Simulation summary

[HISS] C dangling bond (backed by three Si, a C adatom over a second-layer C) with added F near the interface of SiO2 on the polar faces of 4H-SiC, a-SiO2, 0.4 Å from interface 1 with the Si-terminated (0001) face of 4H-SiC (remark: one site in one model; the site was built around H, so may be tight; a lower structure may be missing; not checked against measurements): energy released on binding a free F atom, with the defect in charge state 0 both before and after = 4.76 eV, binding energy relative to an isolated F atom (positive if bound) with the Fermi level at the 4H-SiC valence band maximum = 1.92 eV, fluorine binding energy referenced to the isolated atom (Fermi energy at the center of the 4H-SiC bandgap, positive if favorable) = 3.75 eV, F binding energy relative to the gas-phase atom (positive when bound, electron chemical potential at the 4H-SiC CBM) = 4.76 eV